Calculated properties

Calculations on RbLi2YCl6 (R-3) with GGA-PBEsol yield a bulk modulus of 16 GPa.
Calculations on Ir substituting for Ca in K2NiF4-type Ca2SiO4 (I4/mmm) (1 in 10) with rMS-RPBEl (remark: doubtful: it includes the strain energy of another functional's geometry) yield a substitution energy of 9.29 eV.
With HSE03, we obtain for Ba3Ag8 (Immm) a density of states within about 0.4 eV of the Fermi level of 0.350 states/eV per atom.
Calculations on V2MoSi2 (P4/mbm) with HISS yield a volume of 13.0 Å³ per atom.